Simulation summary

Task: estimate the HSE result for Fe at an interstitial site in monoclinic hafnium(IV) oxide (charge +3, spin 3/2, about Ci symmetry, nucleus: Hf with 7 O at 2.03 to 2.23 Å, 3.01 Å from the atom with the most spin, mean of 2 alike) (remark: hardly checked against measurements for such a metal; the isotropic part lacks core polarization).
Answer: isotropic ¹⁷⁷Hf hyperfine coupling a 4.53 MHz and axial ¹⁷⁷Hf hyperfine coupling b (A∥ = a + 2b) 0.36 MHz